compound & space group & system & theory & result & experiment \\
\hline
orthorhombic CaCu$_{2}$O$_{4}$ & Ccce & - & GGA-PBEsol & density 4.39 g/cm³; energy above competing phases 90 meV/atom & - \\
tetragonal Cd$_{29}$In$_{2}$Se$_{24}$S$_{8}$ & P-42m & - & r2SCAN+rVV10 & density 5.36 g/cm³; energy above competing phases 28 meV/atom; cohesive energy 2.83 eV/atom & - \\
orthorhombic YScRh$_{2}$Te$_{2}$ & Pmn2$_{1}$ & - & r2SCAN+rVV10 & density 8.15 g/cm³; energy above competing phases 194 meV/atom; cohesive energy 5.23 eV/atom; states at Fermi level 0.19 per eV per atom & - \\
WC-type MoC & - & - & r²SCAN & density 8.67 g/cm³; energy above competing phases -59 meV/atom; cohesive energy 6.78 eV/atom; states at Fermi level 0.19 per eV per atom & density 8.65 g/cm³ (γ, hexagonal) \\
cubic Zn$_{8}$PtTe$_{7}$ & F-43m & - & r²SCAN & density 6.04 g/cm³; energy above competing phases 144 meV/atom; cohesive energy 2.52 eV/atom & - \\
W5TcAs12 & P1 & - & r²SCAN & density 10.43 g/cm³; energy above competing phases 35 meV/atom; cohesive energy 4.56 eV/atom; states at Fermi level 0.36 per eV per atom & - \\
Sr3Te2Br2 & I213 & - & r2SCAN+rVV10 & density 4.68 g/cm³; energy above competing phases 90 meV/atom; cohesive energy 4.09 eV/atom & - \\
hexagonal Mn$_{9}$Bi$_{8}$ & P-6m2 & - & r²SCAN & density 8.92 g/cm³; cohesive energy 2.79 eV/atom; states at Fermi level 0.396 per eV per atom & - \\
tetragonal W$_{17}$InAs$_{2}$ & I-4m2 & - & r²SCAN & density 16.61 g/cm³; energy above competing phases 77 meV/atom; cohesive energy 7.15 eV/atom; states at Fermi level 0.45 per eV per atom & - \\
orthorhombic Sr$_{7}$Ge$_{2}$S$_{6}$ & Fmm2 & - & r²SCAN & density 3.57 g/cm³; energy above competing phases 163 meV/atom; cohesive energy 4.46 eV/atom & - \\
orthorhombic Tb$_{4}$Ga$_{13}$ & Cmmm & - & r²SCAN & density 7.51 g/cm³; energy above competing phases 56 meV/atom; states at Fermi level 0.34 per eV per atom & - \\
stannite Cu$_{2}$HgGeTe$_{4}$ & - & - & r2SCAN+rVV10 & density 6.71 g/cm³; energy above competing phases 1 meV/atom; cohesive energy 3.01 eV/atom; states at Fermi level 0.03 per eV per atom & density 6.783 g/cm³ (stannite, 300 K, X-ray) \\
trigonal PaNb$_{27}$V$_{26}$C$_{54}$ & P-3m1 & - & GGA-PBEsol & density 7.21 g/cm³; energy above competing phases 104 meV/atom; states at Fermi level 0.43 per eV per atom & - \\
VPt3 & Pm-3m & no spin & r²SCAN & density 18.01 g/cm³; cohesive energy 5.84 eV/atom; states at Fermi level 1.898 per eV per atom & - \\
trigonal AlZrTe$_{3}$Cl & P-3m1 & - & r2SCAN+D4 & density 4.65 g/cm³; energy above competing phases 17 meV/atom; states at Fermi level 0.06 per eV per atom & - \\
trigonal CsZr$_{2}$As$_{3}$ & P-3m1 & - & r²SCAN & density 5.72 g/cm³; energy above competing phases 27 meV/atom; cohesive energy 4.50 eV/atom; states at Fermi level 0.21 per eV per atom & - \\